Simulation summary

r2SCAN+rVV10 run on AlN(000-1)-(2×2)-Al_ad, clean surface, neutral P atom on N's site, 1.00 nm² cell finished: mean length of the P atom's bonds to the host (in the top atomic layer (a site that bears an adatom)) = 2.35 Å, average P bond length to host neighbours at a threefold surface-layer site = 2.25 Å, average bond length between P in the third atomic layer and its host neighbors = 2.26 Å, average P bond length to host neighbours, 5th atomic layer = 2.19 Å